First-principles data

## VAl4 [Im-3m]
r2SCAN+SOC results
largest local spin magnetic moment μ_spin: 0.820 Bohr magnetons
largest orbital moment magnitude on any atom: 0.002 Bohr magnetons

## cubic Ti-Fe-Ni-Zn compound TiFeNiZn [F-43m], lattice parameters set to TiFeNiAl values
HSE results
largest local spin magnetic moment μ_spin: 0.007 Bohr magnetons